Simulation summary

According to PBEsol, a germanium-on-tin substitution in Sn2ScBa3O9 (P-3m1) (1 out of 6) has a density of states within about 0.4 eV of the Fermi energy of 0.588 states/eV per atom. At the BEEF-vdW level, a strontium-on-barium substitution in CuBa (R-3m) (1 out of 14) shows a density of states within about 0.4 eV of the Fermi energy of 0.780 states/eV per atom. At the r²SCAN level, a neutral niobium vacancy defect (site 3 of 3) in Mo4Nb3 (R3m) (28-atom simulation cell) shows a density of states within about 0.4 eV of the Fermi energy of 0.696 states/eV per atom. At the r²SCAN level, MoMnIn2O6 (R3) shows a density of states within about 0.4 eV of the Fermi energy of 0.282 states/eV per atom, a DOS spin polarization near EF of 99.70 % and a maximum local spin moment of 4.389 μ_B. At the HSE12s level, ScY15Si16 (Fmm2) shows a density of states within about 0.4 eV of the Fermi energy of 0.433 states/eV per atom. According to LDA, an antimony-on-tellurium substitution (site 2 of 4) in WTaS2Te2 (P3m1) (1 out of 12) (remark: doubtful: the average over energy may be far from the value at the Fermi level itself, and can even change the other way) has a density of states within about 0.4 eV of the Fermi energy of 0.499 states/eV per atom. At the rVV10 level, Mo2V2S3Te5 (P3m1) shows a density of states within about 0.4 eV of the Fermi energy of 0.367 states/eV per atom, a DOS spin polarization near EF of -17.04 % and a maximum local spin moment of 0.897 μ_B. At the HSE06 level, Ru2TaTi3 (P4/mmm) shows a density of states within about 0.4 eV of the Fermi energy of 0.502 states/eV per atom. At the rMS-RPBEl level, a bismuth-on-indium substitution (site 3 of 3) in In2Pt3 (P63/mmc) (1 out of 16) shows a density of states within about 0.4 eV of the Fermi energy of 0.248 states/eV per atom. According to HSE06, a neutral iridium vacancy defect in Cu3Ir2Mo3 (R32) (32-atom simulation cell) has a density of states within about 0.4 eV of the Fermi energy of 0.530 states/eV per atom. According to HSE06, Al3Ag5 (Cm) has a density of states within about 0.4 eV of the Fermi energy of 0.190 states/eV per atom. According to LDA, Zn substituting for Co in BaCo2Ge2 (I4/mmm) (10% Zn) has a density of states within about 0.4 eV of the Fermi energy of 0.695 states/eV per atom. According to r²SCAN, a zinc-on-aluminum substitution in Al2Sc6CO (Fm-3m) (1 out of 8) has a density of states within about 0.4 eV of the Fermi energy of 0.427 states/eV per atom. According to OFR2, Be substituting for Pd (next to 2 Pd and 8 Ti) in Ti3Pd5 (P4/mmm) (5% Be) has a density of states within about 0.4 eV of the Fermi energy of 0.689 states/eV per atom. At the HSE06 level, Cu substituting for Ni in RuCoNi (I4mm) (1 in 9) (remark: doubtful: the result may owe much to the strain of another method's geometry) shows a density of states within about 0.4 eV of the Fermi energy of 0.438 states/eV per atom, a DOS spin polarization near EF of -7.66 %, a total magnetization of the cell of 37.58 μ_B and a maximum local spin moment of 2.114 μ_B. At the HSE03 level, a silver-on-indium substitution in rock-salt indium monophosphide (6.25% Ag doping) shows a density of states within about 0.4 eV of the Fermi energy of 0.381 states/eV per atom. According to PBEsol, FeRu2HfC (P2/m) has a density of states within about 0.4 eV of the Fermi energy of 0.510 states/eV per atom. According to mBEEF, an iron-on-nickel substitution in delta-Ni2Al3 (P-3m1) (1 out of 18) has a density of states within about 0.4 eV of the Fermi energy of 0.329 states/eV per atom. At the r²SCAN level, Mo8NbTa2 (C2/m) shows a density of states within about 0.4 eV of the Fermi energy of 0.498 states/eV per atom. According to r²SCAN, Al2CuPt2Ti (P2/m) has a density of states within about 0.4 eV of the Fermi energy of 0.412 states/eV per atom. At the r2SCAN+SOC level, Mg2Tl (P31m) shows a density of states within about 0.4 eV of the Fermi energy of 0.325 states/eV per atom. According to PBEsol, a neutral Zr vacancy (site 1 of 3) in Zr2S3 (R-3) (40-atom cell) has a density of states within about 0.4 eV of the Fermi energy of 0.402 states/eV per atom. According to MVS, TiHfU2Cs2Te10 (P2/m) has a density of states within about 0.4 eV of the Fermi energy of 0.422 states/eV per atom, a DOS spin polarization near EF of 33.77 % and a maximum local spin moment of 2.496 μ_B. At the PBEsol level, a neutral manganese vacancy defect in RuMnLaC2 (I-4m2) (25-atom simulation cell) shows a density of states within about 0.4 eV of the Fermi energy of 0.560 states/eV per atom, a total magnetization of the cell of 0.001 μ_B, a maximum local spin moment of 0.000 μ_B and a DOS spin polarization near EF of -9.17 %. At the MS0 level, Pb substituting for Pt (next to 11 Fe and 1 Mn) in MnFe8Pt3 (P2/m) (1 in 6) (remark: not the ground state) shows a density of states within about 0.4 eV of the Fermi energy of 0.653 states/eV per atom, a DOS spin polarization near EF of -43.35 %, a total magnetization of the cell of 53.97 μ_B and a maximum local spin moment of 3.692 μ_B. According to HSE06, a niobium-on-molybdenum substitution (8-fold site) in Mo4Ta (I4/mmm) (1 out of 20) (remark: doubtful: the average over energy may be far from the value at the Fermi level itself, and can even change the other way) has a density of states within about 0.4 eV of the Fermi energy of 0.338 states/eV per atom. According to r²SCAN, AlGa2InIrCa (Pmma) has a density of states within about 0.4 eV of the Fermi energy of 0.247 states/eV per atom. At the PBEsol level, N substituting for O in Ra2LuMoO6 (I4/mmm) (1 in 18) shows a density of states within about 0.4 eV of the Fermi energy of 0.304 states/eV per atom. At the BEEF-vdW level, a neutral Au vacancy in Mg3Au2Zn (P4/mmm) (24-atom cell) shows a density of states within about 0.4 eV of the Fermi energy of 0.307 states/eV per atom. According to r²SCAN, an yttrium-on-gadolinium substitution in Ag2Gd (I4/mmm) (1 out of 9) has a density of states within about 0.4 eV of the Fermi energy of 0.424 states/eV per atom, a DOS spin polarization near EF of 3.74 %, a total magnetization of the cell of 58.6 μ_B and a maximum local spin moment of 7.172 μ_B. According to HSE06, Pd substituting for Au (next to 2 In, 4 Mg and 3 Y) in Mg2Y3Au3In (Cm) (1 in 9) has a density of states within about 0.4 eV of the Fermi energy of 0.570 states/eV per atom. At the WC level, La substituting for V in AlB2-type VB2 (P6/mmm) (1 in 8) shows a density of states within about 0.4 eV of the Fermi energy of 0.481 states/eV per atom.